At the RPBE level, Li3LaBi2 (P-3m1) (biaxial ε∥ = -2%, (0001) plane) shows an E_strained − E_unstrained of 5.246 meV per atom and a mean in-plane stress σ∥ (positive = tensile) of -1.707 GPa. According to PBE, Hf3Si2 (P63/mmc) has a V/N of 21.7 Å^3/atom.